First-principles data

Calculations on rhombohedral MnCaTl2Br6 (R-3, #148) with r2SCAN+U+rVV10 yield a net spin moment of 0.00 Bohr magnetons per atom.

Calculations on tetragonal TlCsTe2 (I4/mcm, #140) with r2SCAN+rVV10 yield an electric field gradient Vzz at Te of -47.5 ×10²¹ V/m² and an electric field gradient asymmetry η at the tellurium nucleus of 0.41.

Calculations on orthorhombic Y2Ca (Cmcm, #63) with r²SCAN yield a magnetization of 0.16 T and a spin polarization P at the Fermi energy of -4 %.

Calculations on rhombohedral Pt2Nb3Ti3 (R32, #155) with r²SCAN yield a DOS(EF) of 0.53 per eV per atom.

Calculations on hexagonal AgNi3CaB (P6/mmm, #191) with r²SCAN yield a spectral reflectance R(λ) at 450 nm of 54 %, a spectral reflectance R(λ) at 550 nm of 56 %, a spectral reflectance R(λ) at 633 nm of 54 % and a spectral reflectance R(λ) at 650 nm of 54 %.

With r2SCAN+U, we obtain for rhombohedral RaCo2P2O8 (R-3, #148) an electric field gradient Vzz at Ra of 26.2 ×10²¹ V/m², an electric field gradient asymmetry η at the radium nucleus of 0.00, an electric field gradient Vzz at Co of 10.6 ×10²¹ V/m², an electric field gradient asymmetry η at the cobalt nucleus of 0.00, a magnitude of e²qQ/h at the Co site of 108 MHz and a highest nuclear quadrupole resonance frequency of cobalt of 23.1 MHz.

Calculations on hexagonal Ca5Sb3 (P6_3/mcm, #193) with r2SCAN+rVV10 yield a magnetization of 0.045 T and a spin polarization P at the Fermi energy of -22 %.

With r²SCAN, we obtain for tetragonal CuIr2Nb (I4/mmm, #139) a Nb 4d projected DOS at the Fermi level (states/eV per Nb atom) of 0.42, an Ir 5d projected DOS at the Fermi level (states/eV per Ir atom) of 0.57 and a Cu 3d projected DOS at the Fermi level (states/eV per Cu atom) of 0.17.

With r²SCAN, we obtain for tetragonal Ir4MgLa2Sb3 (P-4m2, #115) a 400–700 nm absorption cross section per volume of a sphere in water in the small-particle limit of 15 μm²/μm³ and a 700–1350 nm absorption cross section per volume of a sphere in water in the small-particle limit of 6.6 μm²/μm³.

Calculations on triclinic C18H14BrN3O2S (P-1, #2) with r2SCAN+rVV10 yield a me* (14° from [101]) of 3.5 m_0 and an electron effective mass m* along a direction tilted 29° from the reciprocal axis a* of 7.1 m_0.

Calculations on orthorhombic Ga4Sr2Ba (Immm, #71) with r²SCAN yield an E_f of -0.51 eV per atom.

With r²SCAN, we obtain for orthorhombic AlIr5 (Cmmm, #65) a n(Ir 5d) per atom summed over filled states of 7.9, a band center ε_5d − EF of occupied Ir states of -3.67 eV, a n(Al 3p) per atom summed over filled states of 2.3 and a band center ε_3p − EF of occupied Al states of -4.93 eV.